Computed values

Calculations on HfCl4 adsorbed on a full inhibitor layer of p-toluidine (bound by toluidine → C7H8N* + ½ H2; 1.9 per nm²) on pristine Ru(0001) (1.57 nm² cell) with r2SCAN+rVV10 (remark: not checked against measurements) yield an adsorption energy of the intact molecule, negative when bound of -1.13 eV.